Task: estimate the hybrid DFT (HSE06) result for the Hf_Al–V_Al complex in alpha-aluminium oxide (charge +1, spin 3/2, about C1 symmetry, nucleus: O with 4 Al at 1.88 to 2.05 Å, 5.12 Å from the atom with the most spin) (remark: the ground state is unsure).
Answer: N_p↑ − N_p↓ in the atom's PAW sphere 0.173 electrons

Task: estimate the hybrid DFT (HSE06) result for the C_O–Sn_Hf complex in monoclinic hafnium dioxide (charge -1, spin 1/2, on the O site with 4 Hf at a mean 2.20 Å, about C1 symmetry, nucleus: O with 4 Hf at 2.14 to 2.23 Å, 2.73 Å from the atom with the most spin) (remark: this charge is never the stable one).
Answer: N_p↑ − N_p↓ in the atom's PAW sphere 0.017 electrons

Task: estimate the hybrid DFT (HSE06) result for the Re_Ga defect in β-gallia (space group C2/m, monoclinic) (charge +2, spin 1, on the Ga site with 6 O at a mean 2.00 Å, about C1 symmetry, nucleus: O with 2 Ga at 1.87 to 2.01 Å and 1 Re at 1.98 Å, 1.98 Å from the atom with the most spin).
Answer: N_p↑ − N_p↓ in the atom's PAW sphere 0.077 electrons

Q: What does hybrid DFT (HSE06) give for Sc on Zr's site next to interstitial H in monoclinic ZrO2 (space group P21/c) (charge +1, spin 1/2, about C1 symmetry, nucleus: O with 1 H at 1.85 Å, 2 Zr at 2.07 to 2.20 Å and 1 Sc at 2.11 Å, 2.68 Å from the atom with the most spin) (remark: a lower, rearranged state exists)?
A: The N_p↑ − N_p↓ in the atom's PAW sphere is 0.067 electrons.

Task: estimate the hybrid DFT (HSE06) result for Ge on Al's site next to Si on Al's site in wurtzite AlN (space group P63mc) (charge -1, spin 1/2, about Cs symmetry, nucleus: N with 4 Al at 1.87 to 1.91 Å, 3.39 Å from the atom with the most spin, mean of 2 alike) (remark: this charge is never the stable one).
Answer: N_p↑ − N_p↓ in the atom's PAW sphere 0.012 electrons